First-principles data

Compound	System	Functional	Remark	Result
gas-phase reaction Ti(C5Me5)(NEtMe)3 → Ti(C5Me5)(NEtMe)2 + NEtMe	-	PBE0-D3(BJ)	not checked against measurements	bond dissociation enthalpy (BDE) at 298 K 245.5 kJ/mol; ΔS_rxn at 298 K and 1 bar 240 J/(mol K)
gas-phase reaction SnMe3(hfac) → SnMe3 + hfac	hfac: hexafluoroacetylacetonato	r2SCAN-D4//PBE0-D3(BJ)	not checked against measurements	bond dissociation enthalpy (BDE) at 298 K 344.3 kJ/mol
gas-phase reaction Pt(CO)3(PF3) → Pt(CO)3 + PF3	-	ωB97M(2)//PBE0-D3(BJ)	not checked against measurements	bond dissociation enthalpy (BDE) at 298 K 85.4 kJ/mol
gas-phase reaction Zr(NMe2)3(OSiH3) → Zr(NMe2)2(OSiH3) + NMe2	-	ωB97M-V//PBE0-D3(BJ)	not checked against measurements	bond dissociation enthalpy (BDE) at 298 K 368.6 kJ/mol; Gibbs free energy of reaction at 298 K and 1 bar 311 kJ/mol; Gibbs free energy of reaction at 500 K and 1 bar 270 kJ/mol; Gibbs free energy of reaction at 700 K and 1 bar 231 kJ/mol
gas-phase reaction GaBr3(NHMe2) → GaBr3 + HNMe2	-	ωB97M-V//PBE0-D3(BJ)	this method missed its lab check	bond dissociation enthalpy (BDE) at 298 K 148.7 kJ/mol; Gibbs free energy of reaction at 298 K and 1 bar 99 kJ/mol; Gibbs free energy of reaction at 500 K and 1 bar 64 kJ/mol; Gibbs free energy of reaction at 700 K and 1 bar 29 kJ/mol
gas-phase reaction Sr(acnac)2 → Sr(acnac) + acnac	acnac: 4-methylamino-3-penten-2-onato	CCSD(T)//PBE0-D3(BJ)	not checked against measurements	bond dissociation enthalpy (BDE) at 298 K 443.2 kJ/mol
the gas-phase reaction GeCl3(NEt2) → GeCl2(NEt2) + Cl	-	ωB97M(2)//PBE0-D3(BJ)	-	bond dissociation enthalpy (BDE) at 298 K 373.3 kJ/mol
gas-phase reaction InMe2(SiH3) → InMe2 + SiH3	-	ωB97M(2)//PBE0-D3(BJ)	not checked against measurements	bond dissociation enthalpy (BDE) at 298 K 262.9 kJ/mol
the gas-phase reaction NbF5(NH3) → NbF5 + NH3	-	ωB97M-V//PBE0-D3(BJ)	not checked against measurements	bond dissociation enthalpy (BDE) at 298 K 116.4 kJ/mol; Gibbs free energy of reaction at 298 K and 1 bar 73 kJ/mol; Gibbs free energy of reaction at 500 K and 1 bar 43 kJ/mol; Gibbs free energy of reaction at 700 K and 1 bar 15 kJ/mol
gas-phase reaction La(NiPr2)3 → La(NiPr2)2 + NiPr2	-	ωB97M(2)//PBE0-D3(BJ)	not checked against measurements	bond dissociation enthalpy (BDE) at 298 K 352.0 kJ/mol
the gas-phase reaction In(hfac)3 → In(hfac)2 + hfac	hfac: hexafluoroacetylacetonato	r2SCAN-D4//PBE0-D3(BJ)	not checked against measurements	bond dissociation enthalpy (BDE) at 298 K 380.1 kJ/mol
gas-phase reaction SbH → Sb + H	-	PBE0-D3(BJ)	-	bond dissociation enthalpy (BDE) at 298 K 241.1 kJ/mol; ΔS_rxn at 298 K and 1 bar 83 J/(mol K)